Calculated properties

| Formula | Symmetry | Functional | θD from elastic constants [K] |
|---|---|---|---|
| monoclinic GaAl4AsSb4 | Cm, no. 8 | MACE-MPA-0 (machine-learned potential) | 269.2 |
| CsRb3P2Cl10 | Pmm2 | PBEsol | 164.7 |
| Li2Lu2Pd2PbSi | R3m | PBEsol | 274.9 |
| orthorhombic TaW7 intermetallic | Immm, no. 71 | PBEsol | 370.1 |
| tetragonal TiCoAl2 intermetallic | P4/mmm, no. 123 | PBEsol | 593.2 |
| orthorhombic RhCu5 intermetallic | Cmmm, no. 65 | PBEsol | 352.9 |
| Y5CSe4 | I4/m | PBEsol | 346.6 |
| BaSrIn2 | R3m | PBEsol | 154.9 |
| tetragonal Ba2AlO3Br | P4/nmm, no. 129 | PBEsol | 281.1 |
| monoclinic SrHOBr | C2/m, no. 12 | r2SCAN | 207.1 |
| orthorhombic ordered Hf0.5Zr0.5O2 | Cmmm, no. 65 | HSE06 | 547.3 |
| hexagonal cesium iridium sulfide (CsIrS2) | P6_3/mmc, no. 194 | r2SCAN | 287.3 |